First-principles data

crystal, symmetry, method, result, measured
AuAlGa intermetallic, F-43m, GGA-PBEsol, mean density of states in a window of roughly ±0.4 eV centred on EF 0.293 states/eV per atom; Γ-point frequency of the computational cell's topmost phonon branch 257.2 cm⁻¹; formation energy referenced to the Fm-3m phases of AuGa2 and AuAl2 2.230 meV atom⁻¹, -
Sn, P63/mmc, PET-OMAD-S (machine-learned potential), incompressibility 41 GPa, Sn (I41/amd): bulk modulus 58.2 GPa (cast)